First-principles data

Within DFT (PBEsol), the (0001) surface of MoPb2 (space group P6222) (7.6 Å film) is found to have a specific surface energy of 0.89 J m⁻².
The (0001) surface of InCu3O2 (space group R-3m) (9.7 Å film) was studied in DFT (r2SCAN), where its specific surface energy equals 0.18 J m⁻².
The (110) surface of PtNiSi2 (space group P4mm) (9.2 Å film) was studied in DFT (r2SCAN) (remark: doubtful: the cells may differ in a second way, such as a distortion that only some of them made, so their differences needn't come from the stated change), where its specific surface energy equals 0.76 J m⁻².
A (11-20) slab of hexagonal MoHfN2 (space group #187) (slab thickness = 5.9 Å) was studied in DFT (PBEsol), where its specific surface energy equals 2.48 J m⁻².
Within PET-OMat-S (machine-learned potential), a (100) slab of tetragonal Bi3Ga2In (space group #119) (slab thickness = 4.6 Å) is found to have a specific surface energy of 0.25 J m⁻².
A (001) slab of monoclinic CrLi2O3 (space group #15) (slab thickness = 7.0 Å) was studied in DFT (PBE), where its specific surface energy equals 1.18 J m⁻².
The (10-10) surface of CoAg (space group R-3m) (5.5 Å film) was studied in DFT (PBE), where its specific surface energy equals 1.06 J m⁻².
A (001) slab of cubic CdSe (space group #225) (slab thickness = 14.3 Å) was studied in DFT (PBE), where its specific surface energy equals 0.22 J m⁻².
Within DFT (r2SCAN), a (100) slab of monoclinic Hf6CN5 (space group #12) (slab thickness = 13.5 Å) is found to have a specific surface energy of 1.53 J m⁻².
Within MACE-MPA-0 (machine-learned potential), the (001) surface of scheelite SrWO4 (space group I41/a) (5.9 Å film) is found to have a specific surface energy of 0.47 J m⁻².
Within DFT (PBEsol), a (001) slab of Cu2Sb-type AlMnGe (space group #129) (slab thickness = 11.7 Å) is found to have a specific surface energy of 1.48 J m⁻².
A (010) slab of orthorhombic SnSiO4 (space group #65) (slab thickness = 6.4 Å) was studied in LAK (remark: doubtful: it includes the strain energy of another functional's geometry), where its specific surface energy equals 1.23 J m⁻².
Within DFT (PBE), a (11-20) slab of trigonal In2BPSb2 (space group #156) (slab thickness = 6.3 Å) is found to have a specific surface energy of 0.24 J m⁻².
Within DFT (PBE), a (11-20) slab of trigonal Nb2Hf (space group #164) (slab thickness = 9.4 Å) (remark: doubtful: it includes the strain energy of another functional's geometry) is found to have a specific surface energy of 1.89 J m⁻².
A (100) slab of tetragonal La2Si3N4O3 (space group #113) (slab thickness = 7.8 Å) was studied in DFT (PBEsol), where its specific surface energy equals 2.22 J m⁻².
Within SevenNet-0 (machine-learned potential), the (100) surface of ScCo2Si2 (space group I4/mmm) (3.7 Å film) is found to have a specific surface energy of 1.90 J m⁻².
Within PET-OMat-S (machine-learned potential), the (101) surface of CuAl2-type Ta2Ni (space group I4/mcm) (9.6 Å film) is found to have a specific surface energy of 2.63 J m⁻².
A (11-20) slab of rhombohedral TaYC2 (space group #166) (slab thickness = 6.5 Å) was studied in RPBE (remark: doubtful: it includes the strain energy of another functional's geometry), where its specific surface energy equals 2.09 J m⁻².
A (001) slab of monoclinic Ti3Zr2N5 (space group #12) (slab thickness = 4.9 Å) was studied in DFT (PBE) (remark: doubtful: it includes the strain energy of another functional's geometry), where its specific surface energy equals 1.86 J m⁻².
Within DFT (PBE), a (11-20) slab of WC-type NbN (slab thickness = 4.4 Å) is found to have a specific surface energy of 2.88 J m⁻².
A (010) slab of orthorhombic LiNaH4N2 (space group #43) (slab thickness = 6.3 Å) was studied in PBEsol+D3(BJ) (remark: doubtful: it includes the strain energy of another functional's geometry), where its specific surface energy equals 0.40 J m⁻².
A (001) slab of cubic SnRh (space group #198) (slab thickness = 10.3 Å) was studied in DFT (PBEsol), where its specific surface energy equals 1.20 J m⁻².
Within vdW-DF-cx, a (100) slab of monoclinic CuCo (space group #12) (slab thickness = 10.1 Å) (remark: doubtful: it includes the strain energy of another functional's geometry) is found to have a specific surface energy of 2.44 J m⁻².
The (110) surface of thortveitite-type In2Ge2O7 (space group C2/m) (10.5 Å film) was studied in DFT (PBE) (remark: doubtful: it includes the strain energy of another functional's geometry), where its specific surface energy equals 0.79 J m⁻².
A (110) slab of cubic KCsSe (space group #216) (slab thickness = 5.7 Å) was studied in WC (remark: doubtful: it includes the strain energy of another functional's geometry), where its specific surface energy equals 0.16 J m⁻².
A (110) slab of rock-salt InTe (slab thickness = 13.1 Å) was studied in DFT-LDA (remark: doubtful: it includes the strain energy of another functional's geometry), where its specific surface energy equals 0.50 J m⁻².
A (100) slab of orthorhombic VTiGe2 (space group #44) (slab thickness = 4.8 Å) was studied in PET-MAD-S 1.6 (machine-learned potential), where its specific surface energy equals 1.73 J m⁻².
Within DFT (PBE), a (110) slab of cubic ZnIrHfCa (space group #216) (slab thickness = 9.4 Å) (remark: doubtful: it includes the strain energy of another functional's geometry) is found to have a specific surface energy of 1.01 J m⁻².
Within DFT (PBE), a (110) slab of cubic Ag (space group #225) (slab thickness = 10.0 Å) is found to have a specific surface energy of 0.88 J m⁻². Experimentally, Ag (Fm-3m) has a mean surface energy of 1.1 J/m² (solid-vapour, at the melting point).
Within DFT-LDA, the (010) surface of NiSi (space group Pmmn) (6.6 Å film) (remark: doubtful: it includes the strain energy of another functional's geometry) is found to have a specific surface energy of 2.22 J m⁻².
Within PET-OMat-S (machine-learned potential), the (10-10) surface of wurtzite AlN (space group P63mc) (13.5 Å film) is found to have a specific surface energy of 2.17 J m⁻².
A (100) slab of orthorhombic ZrO2 (space group #29) (slab thickness = 5.3 Å) was studied in RPBE (remark: doubtful: it includes the strain energy of another functional's geometry), where its specific surface energy equals 0.83 J m⁻². In the lab, ZrO2 (monoclinic, P21/c) shows a mean surface energy of 3.4 J/m² (surface enthalpy, anhydrous surface, averaged over facets, calorimetry on nanoparticles).